Calculated properties

Calculations on TiTaMo5 [Fmm2] with r²SCAN+SOC yield an average DOS within approximately ±0.2 eV of the Fermi level of 0.774 states/eV per atom.